We ran r2SCAN meta-GGA on BaCoRhGe₂ in I4̄m2, no. 119 and found that its log moment slope with log volume is 20.5 and its hydrostatic bulk modulus is 61.4 GPa.
We ran r2SCAN meta-GGA on VWCoIr in Pmmm, no. 47 and found that its elastic constant (C11) is 319 GPa, its elastic constant (C12) is 212 GPa, its elastic constant (C13) is 229 GPa, its elastic constant (C22) is 457 GPa, its elastic constant (C23) is 220 GPa and its elastic constant (C33) is 376 GPa.
When Cs₂RbSb₂Br₉ in P3̄m1, no. 164 is calculated with r2SCAN+rVV10, the bulk modulus is 16 GPa.
When Ba3CuFe2O9 in P-3m1 is calculated with r2SCAN+U, the net moment is 0.00 μB per atom.
We ran r2SCAN+rVV10 on Rb₃TlCe₃S₈ in R3̄m, no. 166 and found that its net moment is 0.12 μB per atom.
When Sr₃Ca₅ in R3̄m, no. 166 is calculated with r2SCAN meta-GGA, the nearest neighbours (Ca–Ca) is 3.94 Å and the nearest neighbours (Sr–Sr) is 4.08 Å.
We ran r2SCAN meta-GGA on TiNiZn₃ in Pm3̄m, no. 221 and found that its reflectance (450 nm) is 42 %, its reflectance (550 nm) is 51 %, its reflectance (633 nm) is 47 % and its reflectance (650 nm) is 48 %.
When Pd₂RuTe₆ in Pnnm, no. 58 is calculated with r2SCAN+rVV10, the mean Bader charge (Pd) is -0.18 e, the mean Bader charge (Ru) is -0.05 e and the mean Bader charge (Te) is 0.07 e.
We ran r2SCAN meta-GGA on In₂Ga₂Al in P4/mbm, no. 127 and found that its states at the Fermi level per eV per atom of its element (In 5s) is 0.16, its states at the Fermi level per eV per atom of its element (In 5p) is 0.26, its states at the Fermi level per eV per atom of its element (Ga 4s) is 0.082, its states at the Fermi level per eV per atom of its element (Ga 4p) is 0.31 and its states at the Fermi level per eV per atom of its element (Al 3p) is 0.29.
When Co2FeV3(PO4)6 in P1 is calculated with r2SCAN+U, the mean Bader basin volume (Co) is 10.7 Å³, the mean Bader basin volume (Fe) is 7.4 Å³, the mean Bader basin volume (V) is 7.1 Å³, the mean Bader basin volume (P) is 2.8 Å³ and the mean Bader basin volume (O) is 14.9 Å³.
When CaPtAl₂ in R3m, no. 160 is calculated with r2SCAN meta-GGA, the mean Bader charge (Ca) is 1.40 e, the mean Bader charge (Pt) is -3.97 e and the mean Bader charge (Al) is 1.28 e.
We ran r2SCAN+U on Pb₂Mn₂CrO₉ in P1̄, no. 2 and found that its nearest neighbours (Cr–O) is 1.62 Å, its nearest neighbours (Mn–O) is 1.84 Å and its nearest neighbours (Pb–O) is 2.32 Å.